Calculated properties

Q: What does r2SCAN give for SnGaInLa (Pmmm)?
A: The ΔHf is -0.56 eV per atom.

Q: What does r2SCAN+rVV10 give for BiMg4Sr2Sb3 (Amm2) (remark: doubtful: it includes the strain energy of another functional's geometry)?
A: The ΔHf is -0.76 eV per atom.

Task: estimate the r2SCAN result for Au2Ag3In (P-6m2).
Answer: ΔHf -0.01 eV per atom

Q: What does PBEsol give for MoVN (P3m1)?
A: The ΔHf is -0.65 eV per atom.

Task: estimate the MACE-MPA-0 (machine-learned potential) result for Al4CdP4Se (R3m).
Answer: ΔHf -0.58 eV per atom

Q: What does PBEsol give for In2PBi (I-42d)?
A: The ΔHf is -0.04 eV per atom.

Q: What does r2SCAN+rVV10 give for Ga4SeTe5 (R-3m)?
A: The ΔHf is -0.24 eV per atom.

Task: estimate the r2SCAN result for B3N2P (I-4m2).
Answer: ΔHf -0.59 eV per atom